Computed values

Ba3SbI3 in Pm-3m, #221
functional: HSEsol
magnetic moment: 0.00 μB/atom